DFT results

| Formula | Symmetry | System | Functional | Density of states N(E) averaged over approximately E_F ± 0.4 eV [states/eV per atom] |
|---|---|---|---|---|
| In2Al4N3P3 | P1 | neutral Al vacancy (site 1 of 4), 24-atom cell | HSE06 | 0.103 |